Computed values

| Formula | Space group | System | Method | Remark | Surface energy per unit area [J/m²] |
|---|---|---|---|---|---|
| BaTiRhP2 | I-4m2 | (100) surface, 5.9 Å film | PET-MAD-S 1.6 (machine-learned potential) | - | 1.47 |
| SnRa2 | Fm-3m | (111) surface, t_film = 9.8 Å | r2SCAN meta-GGA | - | 0.30 |
| Ga2Au8Sb | C2/m | (110) surface, t_film = 11.2 Å | DFT (PBEsol) | doubtful: the cells may differ in a second way, such as a distortion that only some of them made, so their differences needn't come from the stated change | 0.71 |
| ScGe2 | Cmcm | (001) surface, 7.6 Å film | r²SCAN+SOC | doubtful: it includes the strain energy of another functional's geometry | 1.15 |